DFT results

formula & symmetry & theory & mean atomic volume [Å³ per atom] \\
\hline
Ta2HfNbCo6Ge2 & P3m1 & MACE-MPA-0 (machine-learned potential) & 13.4 \\
LaLu$_{3}$O$_{6}$ & P3m1, trigonal & DFT-PBEsol & 13.4 \\